Calculated properties

Task: estimate the r2SCAN result for Ti<sub>3</sub>ThNa<sub>2</sub>O<sub>9</sub> (P2<sub>1</sub>/c).
Answer: magnetic moment 0.00 μB per atom

Task: estimate the r2SCAN result for NbInTe<sub>2</sub> (P6<sub>3</sub>/mmc).
Answer: magnetic moment 0.00 μB per atom

Task: estimate the r²SCAN+rVV10 result for La3Th (I4/mmm).
Answer: magnetic moment 0.00 μB per atom

Task: estimate the r²SCAN+rVV10 result for LuAlF6 (R-3).
Answer: magnetic moment 0.00 μB per atom

Q: What does r2SCAN give for CaCu5-type Pt<sub>5</sub>Sr?
A: The magnetic moment is 0.00 μB per atom.

Task: estimate the PBEsol result for RhTe (P63/mmc).
Answer: magnetic moment 0.00 μB per atom

Q: What does r²SCAN+rVV10 give for RbTl2BSe3 (P21/c)?
A: The magnetic moment is 0.00 μB per atom.

Q: What does r2SCAN give for ReOsRbO<sub>8</sub> (I-4)?
A: The magnetic moment is 0.00 μB per atom.

Task: estimate the PBE result for ZrBeB4 (Cmmm).
Answer: magnetic moment 0.00 μB per atom

Task: estimate the r2SCAN result for CaIn7Sn (Fmm2).
Answer: magnetic moment 0.00 μB per atom

Task: estimate the r2SCAN result for copper(I) hexafluoroantimonate (CuSbF<sub>6</sub>) (R-3).
Answer: magnetic moment 0.00 μB per atom

Q: What does r²SCAN+rVV10 give for Ra<sub>2</sub>P<sub>2</sub>Se<sub>6</sub> (R-3m)?
A: The magnetic moment is 0.00 μB per atom.

Task: estimate the r²SCAN+rVV10 result for ScKSeS (R-3m).
Answer: magnetic moment 0.00 μB per atom

Task: estimate the r²SCAN+rVV10 result for Li5Pt4Bi4 (P-43m).
Answer: magnetic moment 0.00 μB per atom

Q: What does r2SCAN give for Pt<sub>3</sub>Ba<sub>2</sub>O<sub>8</sub> (R-3m)?
A: The magnetic moment is 0.00 μB per atom.

Q: What does r²SCAN+rVV10 give for RuBaC (P4<sub>2</sub>/mmc) (remark: the magnetic order is undecided)?
A: The magnetic moment is 0.09 μB per atom.

Q: What does r²SCAN+D4 give for Se2Cl2 (Pcca)?
A: The magnetic moment is 0.00 μB per atom.

Task: estimate the r²SCAN+rVV10 result for thallous iodate (TlIO<sub>3</sub>) (R3m).
Answer: magnetic moment 0.00 μB per atom

Q: What does r2SCAN give for RbHS (P4/nmm)?
A: The magnetic moment is 0.00 μB per atom.

Task: estimate the r2SCAN result for SnTiRa<sub>2</sub>O<sub>6</sub> (Fm-3m).
Answer: magnetic moment 0.00 μB per atom

Task: estimate the r2SCAN result for Al<sub>3</sub>TiDy<sub>2</sub> (R-3m) (remark: 4f moments left out).
Answer: magnetic moment 0.00 μB per atom

Task: estimate the r2SCAN result for LaLi<sub>2</sub>Sb (Fm-3m).
Answer: magnetic moment 0.00 μB per atom

Q: What does r²SCAN+rVV10 give for Th<sub>3</sub>Pa<sub>2</sub>SiBi<sub>3</sub> (P6<sub>3</sub>/mcm)?
A: The magnetic moment is 0.23 μB per atom.

Task: estimate the r2SCAN result for RuLa<sub>2</sub>N<sub>4</sub> (I4/mmm).
Answer: magnetic moment 0.00 μB per atom

Task: estimate the r²SCAN+U result for NiFeOF3 (Amm2).
Answer: magnetic moment 0.00 μB per atom

Task: estimate the r²SCAN+rVV10 result for BiIn2Se3I (R3m).
Answer: magnetic moment 0.00 μB per atom

Q: What does r2SCAN give for BYF (BaY<sub>2</sub>F<sub>8</sub>) (C2/m)?
A: The magnetic moment is 0.00 μB per atom.

Task: estimate the r2SCAN result for Al<sub>2</sub>SrSiO<sub>6</sub> (Cmcm).
Answer: magnetic moment 0.00 μB per atom

Task: estimate the r2SCAN result for VZrGe (P4/nmm).
Answer: magnetic moment 0.00 μB per atom

Task: estimate the r²SCAN+rVV10 result for Ti<sub>3</sub>O<sub>5</sub>F (P4/mmm).
Answer: magnetic moment 0.00 μB per atom

Q: What does r²SCAN+rVV10 give for Na<sub>2</sub>PoTe (Cmcm)?
A: The magnetic moment is 0.00 μB per atom.

Q: What does HSE06+D3 give for Cu<sub>3</sub>Ge<sub>4</sub>Te<sub>2</sub>I<sub>7</sub> (P3m1)?
A: The magnetic moment is 0.00 μB per atom.